{"compound": "hydroxylated (-111) surface of monoclinic ZrO2 with 4.5 bridging OH groups per nm²", "system": "C atom (bonded to H, N and C) of intact adsorbed pyrrole, at a coverage of 0.75/nm²", "method": "r2SCAN ΔSCF on r2SCAN+rVV10 geometries", "remark": "not checked against measurements", "core-level C 1s binding-energy shift (relative to C bonded to H, N and C in gaseous pyrrole) [eV]": -0.76, "initial-state part of the C 1s shift (relative to C bonded to H, N and C in gaseous pyrrole) [eV]": 0.50, "final-state (screening) part of the C 1s shift (relative to C bonded to H, N and C in gaseous pyrrole) [eV]": -1.26}
{"compound": "RhAl (rhodium aluminide)", "space_group": "Pm-3m", "system": "He_{i} diffusion, rate-limiting transition state for 3D diffusion, He with 2 Al and 2 Rh neighbors", "method": "r²SCAN", "remark": "rough, from a coarse k-mesh", "relaxation volume [Å³]": 10.2}
{"compound": "c-boron nitride", "system": "nickel dopant on a boron site, charge 0, spin 3/2, about Td symmetry, nucleus: Ni with 4 N at 1.79 Å, part of the defect and with the most spin", "method": "HSE", "remark": "transition-metal guests' couplings missed their lab check; the orbital term is left out, and may be large", "axial ⁶¹Ni hyperfine coupling b (A∥ = a + 2b) [MHz]": 0.00}
{"compound": "glassy GeS2", "system": "one HCl molecule, deepest energy well in a single cell, centered 3.56 Å from the closest atom of the undisturbed matrix, with a closest contact of 2.33 Å between H and S", "method": "r2SCAN+rVV10", "remark": "not checked against measurements; a learned potential made the glass; for the intact gas, which may also react with the glass", "solution energy (from the free gas, negative if bound) [eV]": -0.43, "zero-point correction to the solution energy [eV]": 0.03}
{"compound": "amorphous Hf0.5Zr0.5O2 film on amorphous SiO2", "system": "interstitial H (charge -2; spin moment 1 μB; 4.5 Å into the amorphous Hf0.5Zr0.5O2 from the interface; nearest its centre are H at 0.0 Å, Zr at 1.9 Å and Hf at 2.2 Å) in a stack", "method": "PBEsol on HSE06 geometries", "remark": "atoms' shifts narrowly missed their lab check; one small model of the interface; includes a wider rearrangement of the stack", "initial-state Zr 3d binding-energy shift caused by the defect (one atom 1.9 Å from the defect's centre) [eV]": -0.68, "initial-state Hf 4f binding-energy shift caused by the defect (one atom 2.2 Å from the defect's centre) [eV]": -0.26, "initial-state O 1s binding-energy shift caused by the defect (one atom 2.4 Å from the defect's centre, the lower in value of 2 sorts there) [eV]": -0.12, "initial-state O 1s binding-energy shift caused by the defect (one atom 2.4 Å from the defect's centre, the higher in value of 2 sorts there) [eV]": 0.03, "initial-state O 1s binding-energy shift caused by the defect (one atom 2.6 Å from the defect's centre) [eV]": -0.41, "initial-state O 1s binding-energy shift caused by the defect (one atom 2.8 Å from the defect's centre) [eV]": -0.28}
{"compound": "PtSe2-supported ZrSSe layer (S-Zr-Se upward) in AbC AcB registry", "system": "anion positions in capital letters, lowest plane first, strained to remove the lattice mismatch", "method": "rev-vdW-DF2", "remark": "not checked against measurements", "valence band maximum relative to the vacuum above [eV]": -5.783, "conduction band minimum relative to the vacuum above [eV]": -5.404}
{"compound": "chlorine-on-oxygen substitutional defect in InGaZnO4 (amorphous, 270 K/ps cooling)", "system": "threefold O site in the pristine host, with Ga at 1.82 Å and In at 2.14 and 2.32 Å", "method": "r²SCAN", "remark": "a learned potential made the glass; not checked against measurements; one site in one model; includes a lasting rearrangement of the glass", "Fermi level, counted upwards from the conduction band minimum, at which the ion takes two electrons and parts into a neutral O vacancy and a distant ion (charge +1) [eV]": 0.58}
{"compound": "rutile GeO2 (P42/mnm) with Zr/(Zr+Ge) = 6.25% (2.2×10²¹ cm⁻³)", "system": "without spin-orbit coupling, periodic arrangement of neutral dopant atoms, undoped bulk r2SCAN cell dimensions", "method": "r²SCAN", "remark": "not checked against measurements", "mean energy of the lowest Zr d level in the conduction band (above the valence band edge) [eV]": 4.41, "bottom of the lowest Zr d level in the conduction band (above the valence band edge) [eV]": 4.28, "top of the lowest Zr d level in the conduction band (above the valence band edge) [eV]": 4.61, "filling of the lowest Zr d level in the conduction band [%]": 0.0, "share on Zr of the lowest Zr d level in the conduction band [%]": 62}
{"compound": "reaction Ir(C2H4)2(Cp)* → Ir(C2H4)(Cp)* + C2H4* on Ir(211) precovered with 7.7 CO per nm²", "system": "1.82 nm² surface supercell", "method": "harmonic transition-state theory on RPBE//rev-vdW-DF2", "remark": "any barrier to entering the layer is left out; may be too fast, as any rise to the separated fragments isn't counted", "log10 of the reaction probability per collision from the gas (300 °C, if the layer doesn't block it)": -24.7}
{"compound": "rutile TiO2 codoped with 1 Be_Ti and 1 W_Ti per 16 f.u.", "system": "lowest-energy config. found, stress = 0, SG P1, ideal rutile axes, a ≤ b", "method": "r2SCAN+rVV10", "remark": "not checked against measurements; the rutile cell is partly reconstructed; the rutile cell can't hold a distortion that may lower it", "lattice constant a [Å]": 4.583, "lattice constant b [Å]": 4.634, "lattice constant c [Å]": 2.944, "volume per formula unit [Å³]": 31.26, "largest deviation of a cell angle from 90° [degrees]": 0.2}
{"compound": "gaseous Rh(C5Me5)(C2H4)", "system": "name: (ethylene)(pentamethylcyclopentadienyl)rhodium", "method": "G0W0@ωB97X-D3(BJ)//ωB97X-D3(BJ)", "remark": "not checked against measurements", "binding energy of occupied level 1 (counted from the highest, with levels of like energy grouped) [eV]": 6.3, "binding energy of occupied level 2 (counted from the highest, with levels of like energy grouped) [eV]": 7.4, "binding energy of occupied level 3 (counted from the highest, with levels of like energy grouped) [eV]": 7.8, "binding energy of occupied level 4 (counted from the highest, with levels of like energy grouped) [eV]": 8.1, "binding energy of occupied level 5 (counted from the highest, with levels of like energy grouped) [eV]": 8.6, "binding energy of occupied level 6 (counted from the highest, with levels of like energy grouped) [eV]": 9.4}
{"compound": "hydroxylated hexagonal La2O3(0001), with 10.0 OH per nm²", "system": "surface O atom (bonded to 3 La, and to Zr of the adsorbate; 0.4 Å below the adsorbate-free surface's top heavy atom) beside the adsorbed product of the step O-Zr(C5H5)(NMe2)2* + H2O → O-Zr(C5H5)(NMe2)(OH)* + HNMe2 (earlier: ZrCp(NMe2)3 binds at O-H and loses NMe2 as HNMe2), coverage 0.83 per nm²", "method": "r2SCAN ΔSCF on r2SCAN+rVV10 geometries", "remark": "its lab check passed, but had no case like this; one of several forms of this termination; the surface is metastable, as it has a lower form; the substrate's O line converged slowly; the product may have lower forms; a little less sure, as it converged slowly", "core-level O 1s binding-energy shift (relative to the substrate's own line) [eV]": 0.21, "final-state (screening) part of the O 1s shift (relative to the substrate's own line) [eV]": 0.24}